Simulation summary

crystal  system  functional  remark  result
Al₂SiO₅ (amorphous)  reaction Si-O + HCl → Si-Cl + H-O of one molecule with one Si-O bond, pre-reaction complex at a representative 1.63 Å Si–O bond, attacked Si coordinated by 4 O, leaving O by 2 Si at 137° to that bond  r2SCAN+rVV10  a learned potential made the glass; other bonds change too  Bader charge on the attacked Si atom 3.27 e; AIM charge on the departing oxygen atom -1.65 e; Bader charge on the Cl atom of the molecule -0.35 e; transferred-H Bader charge 0.34 e
hydrogenated amorphous silicon carbonitride (SiCN:H) with 21% H (modelled as Si46N32C26H28)  reaction Si-C + HCl → Si-Cl + H-C of one molecule with one Si-C bond, at one 1.92 Å bond picked as typical, with the attacked Si bonded to 1 H, 1 N and 2 C, and the leaving C to 4 Si at angles of 97°, 111° and 119° to the bond, before the molecule comes  r2SCAN+rVV10  the glass is a bond-switching model  Bader charge on the attacked Si atom 2.80 e; AIM charge on the departing carbon atom -2.66 e
Zn₂SiO₄ (amorphous)  reaction Si-O + H2 → Si-H + H-O of one molecule with one Si-O bond, at one 1.68 Å bond picked as typical, with the attacked Si bonded to 4 O, and the leaving O to 1 Si and 3 Zn at angles of 87°, 108° and 108° to the bond, at the transition state  r2SCAN+rVV10  a learned potential made the glass; other bonds change too; reducing the cations instead may be far more favourable; the highest of 2 saddles  Bader charge on the attacked Si atom 3.10 e; AIM charge on the departing oxygen atom -1.28 e; Bader charge on the attacking H atom of the molecule -0.64 e; transferred-H Bader charge 0.62 e
glassy SiO₂ of low density  reaction Si-O + H2 → Si-H + H-O of one molecule with one Si-O bond, in the final state of the reaction at Si in 4-fold O coordination, cleaving a typical 1.62 Å bond to O that linked 2 Si at an angle of 129°  r2SCAN+rVV10  the glass is a bond-switching model  Bader charge on the attacked Si atom 3.13 e; AIM charge on the departing oxygen atom -1.46 e; Bader charge on the attacking H atom of the molecule -0.66 e; transferred-H Bader charge 0.66 e
HfSiO₄ (amorphous)  reaction Si-O + CH3OH → Si-OCH3 + H-O of one molecule with one Si-O bond, at one 1.63 Å bond picked as typical, with the attacked Si bonded to 4 O, and the leaving O to 1 Si and 1 Hf at an angle of 137° to the bond, before the molecule comes  r2SCAN+rVV10  a learned potential made the glass  Bader charge on the attacked Si atom 3.24 e; AIM charge on the departing oxygen atom -1.51 e
amorphous Hf2Si2O5N2  reaction Si-N + HBr → Si-Br + H-N of one molecule with one Si-N bond, at one 1.75 Å bond picked for a low transition state and as typical, with the attacked Si bonded to 2 O and 2 N, and the leaving N to 3 Si at angles of 110° and 120° to the bond, in the product  r2SCAN+rVV10  a learned potential made the glass; other bonds change too; the attacked bond doesn't fully break  Bader charge on the attacked Si atom 3.02 e; AIM charge on the departing nitrogen atom -2.00 e; Bader charge on the Br atom of the molecule -0.59 e; transferred-H Bader charge 0.47 e
hydrogenated amorphous silicon carbide (a-SiC:H, 42 at.% H, Si₄₀C₄₄H₆₀ cell)  reaction Si-Si + CH3OH → Si-OCH3 + H-Si of one molecule with one Si-Si bond, with the molecule sitting beside a chosen 2.47 Å Si–Si bond, before reaction, whose attacked Si is bonded to 3 C and 1 Si and whose leaving Si is bonded to 3 C and 1 Si at 101°, 110° and 119° to it  r2SCAN+rVV10  the glass is a bond-switching model  Bader charge on the attacked Si atom 2.07 e; AIM charge on the departing silicon atom 1.95 e; Bader charge on the O atom of the molecule -1.21 e; transferred-H Bader charge 0.61 e
Si₅₂N₅₆H₁₆ model of Si-rich a-SiN:H with 13% hydrogen content  reaction Si-N + HBr → Si-Br + H-N of one molecule with one Si-N bond, at one 1.82 Å bond picked as typical, with the attacked Si bonded to 3 N and 1 Si, and the leaving N to 3 Si at angles of 104° and 113° to the bond, in the product  r2SCAN+rVV10  the glass is a bond-switching model; the molecule falls apart with no barrier; the attacked bond doesn't fully break  Bader charge on the attacked Si atom 2.34 e; AIM charge on the departing nitrogen atom -1.99 e; Bader charge on the Br atom of the molecule -0.66 e; transferred-H Bader charge 0.43 e
fluorine-doped silicate glass (SiOF) with 7 at% F (Si₃₆F₈O₆₈ supercell)  reaction Si-O + H2S → Si-SH + H-O of one molecule with one Si-O bond, pre-reaction complex at a representative 1.62 Å Si–O bond, attacked Si coordinated by 4 O, leaving O by 2 Si at 142° to that bond  r2SCAN+rVV10  the glass is a bond-switching model  Bader charge on the attacked Si atom 3.28 e; AIM charge on the departing oxygen atom -1.63 e; Bader charge on the S atom of the molecule 0.02 e; transferred-H Bader charge 0.01 e
TiSi₂O₆ (amorphous)  reaction Si-O + NH3 → Si-NH2 + H-O of one molecule with one Si-O bond, one Si–O site (1.64 Å) chosen for a low transition state, Si attacked and bonded to 4 O, O leaving and bonded to 1 Si and 1 Ti at 140° to the bond, at the saddle point of the reaction  r2SCAN+rVV10  a learned potential made the glass  Bader charge on the attacked Si atom 3.21 e; AIM charge on the departing oxygen atom -1.06 e; Bader charge on the N atom of the molecule -1.47 e; transferred-H Bader charge 0.52 e
Si₄₂C₁₀O₆₄ model of amorphous silicon oxycarbide containing 9 at.% carbon and no hydrogen  reaction Si-C + HCl → Si-Cl + H-C of one molecule with one Si-C bond, at one 1.88 Å bond picked for a low transition state, with the attacked Si bonded to 2 O and 2 C, and the leaving C to 4 Si at angles of 87°, 109° and 139° to the bond, in the product  r2SCAN+rVV10  the glass is a bond-switching model  Bader charge on the attacked Si atom 2.98 e; AIM charge on the departing carbon atom -2.16 e; Bader charge on the Cl atom of the molecule -0.72 e; transferred-H Bader charge 0.03 e
amorphous MgSiO3  reaction Si-O + HBr → Si-Br + H-O of one molecule with one Si-O bond, at one 1.64 Å bond picked for a low transition state, with the attacked Si bonded to 4 O, and the leaving O to 1 Si and 2 Mg at angles of 116° and 134° to the bond, with the molecule beside it, before it reacts  r2SCAN+rVV10  a learned potential made the glass; other bonds change too  Bader charge on the attacked Si atom 3.23 e; AIM charge on the departing oxygen atom -1.64 e; Bader charge on the Br atom of the molecule -0.21 e; transferred-H Bader charge 0.19 e